First-principles data

[ωB97M-V/SMD//B3LYP-D4] second transition state in the aqueous cleavage of the Si-N bond of SiH3-NHSiH3 (a cluster model of hydrogen-rich nitride or polysilazane) by HF with H3O⁺, 3 further explicit waters, etchant at 1 mol/L, its parts already together, associative path; at this point: Si-N breaks: Si-N WBO (bond to leaving group) = 0.08, IAO partial charge of the central Si = 1.06 e, q_IAO(leaving N) = -1.01 e
[GGA-PBEsol] single adatom of Co on Ru(0001) with one quarter of its top-layer sites taken by Si (remark: the added element's arrangement is assumed): energy change for site exchange with a surface atom = -0.622 eV
[PBEsol + a Boltzmann-Landauer line model] polycrystalline fcc Ir interconnect line with a 1 nm nonconducting liner, trench twice as deep as wide, 295 K, diffuse walls, grain length a third of the conductor's width (remark: not checked against measurements; some of the line model's inputs missed their lab checks): R/L at 12 nm trench width = 1070 Ω/μm
[r2SCAN meta-GGA] Zn at the Cu(111)/TaN(0001) coincidence interface with N-terminated WC-type TaN, most stable site, solute coverage 1 atom per 0.66 nm², 4:3 coincidence cell, 30° rotation, TaN strained -0.6% and -0.6% (remark: an idealized interface, with no sites tried inside the TaN): nearest N neighbor distance of the Zn solute = 2.15 angstrom, nearest Cu neighbor distance of the Zn solute = 2.50 angstrom, Zn solute charge from Bader analysis = 0.63 e, Hirshfeld magnetic moment on the Zn solute atom = 0.00 Bohr magnetons, Voronoi volume of the Zn solute = 11.0 Å3
[ωB97M-V//ωB97X-D3(BJ)] electron-attachment-induced SiH3 loss from gas-phase NSi2H6 giving SiH3N⁻, parent molecule: disilylaminyl radical (remark: not checked against measurements): thermochemical threshold Eth(0 K) = 2.47 eV
[ωB97X-D3(BJ)] the gas-phase protolysis Al(C2H5)3 + CH3OH → Al(C2H5)2(CH3O) + C2H6: length of the newly formed Al–O bond in the first product = 1.70 angstrom, MBO of the newly formed Al–O bond in product 1 = 1.13, q_Al (Hirshfeld, product 1) = 0.60 e, length of the new hydrogen–carbon bond in the second reaction product = 1.10 angstrom, Mayer's bond order for the new hydrogen-carbon bond in the second-listed product = 0.98
[r²SCAN+rVV10] wurtzite ZnO with Na on 8.33% of the cation sites and In on 8.33% of the cation sites, stress-free, one quasi-random Zn40Na4In4O48 cell (remark: this method missed its lab check): εxx^∞ (x ⊥ c) = 4.50, out-of-plane optical dielectric constant (parallel to c) = 4.54
[LAK on r²SCAN geometries] non-crystalline In–Ga–Zn oxide with [In]:[Ga]:[Zn] = 2:2:1, O atom (bonded to 1 In, 1 Ga and 1 Zn; 3.87 Å from the defect) at interstitial H (charge +1; as a hydroxyl; nearest metals Zn at 2.4 Å, Zn at 2.4 Å, In at 2.7 Å, In at 3.4 Å and Ga at 3.5 Å) (remark: such values missed their lab check; a learned potential made the glass): electric quadrupole coupling constant C_Q of the O-17 nucleus = 5.34 MHz